First-principles data

Calculations on AgScAs2 [P4/nmm, #129] with r2SCAN yield an average Bader volume of Sc of 11.4 Å^3, an average Bader volume of Ag of 17.3 Å^3 and an average Bader volume of As of 23.1 Å^3. Calculations on NiB [I41/amd] with r2SCAN yield an average Bader volume of Ni of 8.9 Å^3 and an average Bader volume of B of 6.9 Å^3. With r²SCAN+U, we obtain for NbCrBiO6 [Cmm2, #35] an average Bader volume of Bi of 14.6 Å^3, an average Bader volume of Cr of 7.9 Å^3, an average Bader volume of Nb of 9.2 Å^3 and an average Bader volume of O of 13.0 Å^3. Calculations on antiperovskite Nd3InN [Pm-3m] with r2SCAN yield an average Bader volume of Nd of 22.9 Å^3, an average Bader volume of In of 43.1 Å^3 and an average Bader volume of N of 15.2 Å^3. Calculations on V3NaBr8 [R-3m, #166] with r²SCAN+U+rVV10 yield an average Bader volume of Na of 8.3 Å^3, an average Bader volume of V of 11.6 Å^3 and an average Bader volume of Br of 33.9 Å^3. With r2SCAN, we obtain for Sr3TeO6 (strontium orthotellurate) [P21/c, #14] an average Bader volume of Sr of 16.7 Å^3, an average Bader volume of Te of 8.5 Å^3 and an average Bader volume of O of 15.1 Å^3. With r2SCAN, we obtain for Ba6NiAu2 [Pnnm] an average Bader volume of Ba of 45.9 Å^3, an average Bader volume of Ni of 41.5 Å^3 and an average Bader volume of Au of 53.0 Å^3. Calculations on BaSeO3 [Pnma] with r2SCAN yield an average Bader volume of Ba of 24.3 Å^3, an average Bader volume of Se of 14.7 Å^3 and an average Bader volume of O of 16.2 Å^3. With r2SCAN, we obtain for Ce2YNi2Si2 [R-3m] an average Bader volume of Ce of 20.7 Å^3, an average Bader volume of Y of 15.2 Å^3, an average Bader volume of Ni of 17.0 Å^3 and an average Bader volume of Si of 19.9 Å^3. Calculations on Ba2Li2TeO6 [R-3m, #166] with r2SCAN yield an average Bader volume of Li of 3.0 Å^3, an average Bader volume of Ba of 23.1 Å^3, an average Bader volume of Te of 8.2 Å^3 and an average Bader volume of O of 14.8 Å^3. With r²SCAN+rVV10, we obtain for C11H17Br2InN4OS [P-1, #2] an average Bader volume of Br of 40.7 Å^3. With r2SCAN, we obtain for CuY4PSe2 [P2/m, #10] an average Bader volume of Y of 16.1 Å^3, an average Bader volume of Cu of 29.6 Å^3, an average Bader volume of P of 31.0 Å^3 and an average Bader volume of Se of 31.7 Å^3.